Calculated properties

LAK on r2SCAN geometries predicts that an In atom (bonded to 4 O; to 5 O without the defect; 2.32 Å from the defect) at an O vacancy (charge +2; the missing O was bonded to 2 In and 1 Ga; nearest metals In at 2.1 Å, In at 2.3 Å, Ga at 2.7 Å, Ga at 3.3 Å and Ga at 3.9 Å) in low-density a-InGaZnO₄ (ρ = 4.75 g/cm³) (remark: such values missed their lab check, which had only other elements; a learned potential made the glass) has a quadrupole coupling constant C_Q of ¹¹⁵In of -300 MHz.